## SnF4 surface with (001) orientation, reaction Sn(HCOO)2* + 2 F* → Sn vacancy + SnF2(HCOO)2(g) at a top Sn atom (originally bonded to 6 F), 1.65 nm² cell
r2SCAN+rVV10 results
remark: not checked against measurements
etch product desorption energy: 3.91 eV

## diffusion of the B interstitial or interstitialcy along the Σ5 (210)[001] symmetric tilt grain boundary in diamond-cubic Si, charge 0
HSE06 hybrid DFT results
remark: not checked against measurements; a filled level lies in the conduction band, so the defect's own charge may not be the cell's
lowest-direction migration energy relative to bulk: 0.75 eV
migration barrier in the easiest direction minus the bulk's, plus the segregation energy: -0.44 eV

## C (carbon) (No. 227), (111) cleavage through a layer of interstitial H, 9.12 H per nm² or 1 per 2 primitive cells of the plane, neutral cell, cut between atomic planes 1.54 Å apart
HSE06 on r2SCAN geometries results
remark: not checked against measurements; may depend on the slab's thickness; the guests' form in the crystal is probably only metastable; less certain, as the guest may lift the face's reconstruction
change in relaxed cleavage energy per hydrogen atom (energy of segregation from the crystal to the cleaved surface, negative means embrittlement): -5.36 eV
relative change in relaxed W_sep vs. the pure crystal: -95.2 %
energy per unit cross-sectional area to cleave into two relaxed surfaces: 0.398 J m⁻²

## C on Si's site with added H near the interface of nitrided SiO2 on the polar faces of 4H-SiC, 3.2 Å into the 4H-SiC from interface 1, the Si face, (0001), of 4H-SiC against nitrided SiO2
HSE06 hybrid DFT results
remark: one site in one model
total spin magnetic moment (q = -1): 0.00 μB

## unsaturated bond on a Ga atom bonded to three N atoms, close to the interface of SiO2 on the polar faces of GaN, 0.7 Å into the GaN from interface 1, the Ga face, (0001), of GaN against SiO2, total charge 0, reaction: Ga• + HCl → Ga-Cl + H
LC-ωPBE results
remark: one path at one site in one model; the released atom ends up bonded, not free; an end point may not be fully relaxed; more than one step, with one saddle converged; not checked against measurements
E_TS − E(DB⁰) − E(HCl, gas): 1.75 eV

## MeOH adsorbed on β-Si3N4(10-10) with 4.5 NH2 and 4.5 NH per nm², coverage 0.76 per nm², intact
r2SCAN+rVV10 results
min. d(H···N), H-bond with the adsorbed molecule's O-H as the donor: 1.83 Å
largest adsorption-induced change in O-H bond length: 0.028 Å
largest adsorption-induced change in C-H bond length: 0.003 Å
largest adsorption-induced change in C-O bond length: 0.001 Å

## a 2-atom Nb cluster on bare monoclinic HfO2(-111)
r2SCAN+rVV10 results
remark: this method missed its lab check; reactions weren't searched for, so a lower one may exist
energy of a surface-bond-breaking form relative to the ground-state intact form: -0.01 eV

## gaseous RuCl3(NH2), name: amidotrichlororuthenium
G0W0@ωB97X-D3(BJ)//ωB97X-D3(BJ) results
remark: not checked against measurements
ionization energy of occupied level 13, counted from the highest, degenerate levels grouped: 18.6 eV
ionization energy of occupied level 14, counted from the highest, degenerate levels grouped: 24.1 eV
ionization energy of occupied level 15, counted from the highest, degenerate levels grouped: 24.9 eV
ionization energy of occupied level 16, counted from the highest, degenerate levels grouped: 27.9 eV